{"formula": "LaCoN3", "sg": "C2/m, no. 12", "case": "neutral Co vacancy, pure-element reservoirs, 30-atom supercell", "xc": "GGA-PBEsol", "E_f [eV]": 1.6}
{"formula": "InSb5Se4Te5", "case": "neutral In antisite on the Te site (site 3 of 5) in a sheet, pure-element reservoirs, 30-atom supercell", "xc": "HSE", "remark": "doubtful: it includes the strain energy of another functional's geometry", "E_f [eV]": 1.5}